Q: What does LAK on r²SCAN geometries give for a Ga atom (neighbours O at 1.84, 1.85, 1.87 and 1.93 Å; nearest metal Ga at 2.72 Å; 4.49 Å from the defect) at an O vacancy (charge +1; the missing O was bonded to 1 In and 2 Ga; nearest metals Ga at 2.2 Å, In at 2.3 Å, Ga at 2.9 Å, In at 2.9 Å and Zn at 3.6 Å) in amorphous form of InGaZnO4 (remark: not checked against measurements; a learned potential made the glass; the isotropic part lacks core polarization; this form is never the stable one in HSE06)?
A: The isotropic ⁶⁹Ga hyperfine coupling is 68.7 MHz, the principal ⁶⁹Ga hyperfine value (smallest in size) is 64.9 MHz, the principal ⁶⁹Ga hyperfine value (middle in size) is 65.3 MHz and the principal ⁶⁹Ga hyperfine value (largest in size) is 75.9 MHz.

Task: estimate the HSE06 on r²SCAN geometries result for a Ga atom (neighbours O at 1.89, 1.91, 1.92, 1.97 and 2.07 Å; nearest metal Ga at 2.86 Å; 4.48 Å from the defect) at an O vacancy (charge +1; the missing O was bonded to 3 Ga; nearest metals Ga at 1.8 Å, Ga at 2.1 Å, Ga at 3.0 Å, Ga at 3.2 Å and Ga at 3.3 Å) in amorphous form of Ga2O3 (remark: not checked against measurements; a learned potential made the glass; this method's Ga and In couplings were 30 to 70% too small in two measured radicals; the isotropic part lacks core polarization; this form is never the stable one in HSE06).
Answer: isotropic ⁶⁹Ga hyperfine coupling 20.8 MHz, principal ⁶⁹Ga hyperfine value (smallest in size) 19.9 MHz, principal ⁶⁹Ga hyperfine value (middle in size) 20.0 MHz and principal ⁶⁹Ga hyperfine value (largest in size) 22.4 MHz